## Ba-Sn-Bi compound Ba3Sn2Bi3 (space group C2/m, no. 12)
r²SCAN+rVV10 results
optical dielectric constant (real part, 633 nm): 5.7
absorptive part ε2 of the complex permittivity for 633 nm light: 16

## VNiB2 (space group Pnma)
DFT (r2SCAN) results
optical dielectric constant (real part, 633 nm): 0.13
absorptive part ε2 of the complex permittivity for 633 nm light: 18